First-principles data

TiVSi4(010) in Amm2, 3.5 Å film; PBE; work function: 4.58 eV
ZrMoSe2Te2 in Cm; PBE+D3(BJ); lattice constant a: 14.40 Å; lattice constant b: 3.213 Å; lattice constant c: 6.337 Å; density: 6.965 g/cm³; mean distance to the nearest neighbour: 2.653 Å; β of the conventional cell: 102.5 °
eta2-AlCu in C2/m, (100) surface, 6.0 Å film; PBE; surface energy: 1.34 J/m2
Ga2AlSbAs2(010) in Imm2, 18.8 Å film; PBE; ionization energy: 4.72 eV